DFT results

Rb2UO2S2 [C2/m]
functional: r2SCAN+rVV10
conduction-band effective mass along b: 3.2 m_0